Calculated properties

Task: estimate the HSE06 result for Co substituting for Ni (12-fold site) in TiNi5Si in P4/mmm (1 in 20).
Answer: substitution energy 0.50 eV

Q: What does rVV10 give for Ti on the Nb site in PdNb$_{2}$S$_{6}$ in C2/m (1 in 6)?
A: The substitution energy is -0.12 eV.